Q: What does GGA-PBEsol give for an oxygen dopant on a chlorine site (OCl) in Cs2SeF4Cl2 in I4/m (1/8 substitution)?
A: The total spin moment per cell is 1 μB and the maximum spin magnetic moment on a single atom is 0.298 μB.

Q: What does GGA-PBEsol give for neutral tellurium on the aluminum site (TeAl) in CsAlTe3 in P21/c (40 atoms/cell)?
A: The total spin moment per cell is 1 μB and the maximum spin magnetic moment on a single atom is 0.182 μB.

Task: estimate the mBEEF result for Co substituting for Ag in Ag2CdSnS3Se in Cm (1 in 8) (remark: doubtful: the moment doesn't fit the electron count, so bands are partly filled on this k-mesh).
Answer: total spin moment per cell 2.167 μB and maximum spin magnetic moment on a single atom 1.989 μB

Task: estimate the rVV10 result for an iron dopant on a molybdenum site (FeMo) (site 1 of 3) in ordered MoS0.5Te1.5 in P-6m2 (1/12 substitution) (remark: doubtful).
Answer: total spin moment per cell 2.038 μB